Calculated properties

| formula | space group | system | method | volume change [%] |
|---|---|---|---|---|
| ScIn₂AlN₄ | R3̄m | at 2 GPa | r2SCAN | -0.925 |
| SnGeSi₄ | P3m1 | at 1 GPa | r2SCAN | -1.225 |
| SnSiO4 | I-4 | at 5 GPa | r2SCAN | -23.03 |
| Sc₂InGaO₆ | P3̄m1 | at 1.5 GPa | HSE06 | -0.843 |
| zinc silicate | I4̄2m | at 12 GPa | r2SCAN | -8.826 |
| Ruddlesden-Popper Ba₂ZrO₄ | I4/mmm | at 9 GPa | r2SCAN | -6.351 |
| AuCuCoSn | P3m1 | at 5 GPa | r2SCAN | -3.932 |
| MgScNO | P4/mmm | at 6 GPa | r2SCAN | -2.938 |